DFT results

compound, case, functional, HOMO energy [eV], E(LUMO) (may correspond to a diffuse state) [eV], continuum solvation free energy ΔG_solv [kJ mol⁻¹], dipole moment about the center of mass [D]
aqueous [Ru(NH2OH)(OH)(H2O)4]⁺, "octahedral, singlet, ligand bound by 1 amine N, protonated at O on N; ligand, in any protonation state: hydroxylamine", ωB97M-V/SMD//B3LYP-D4 with no outer waters, -7.676, 0.480, -344.6, 8.61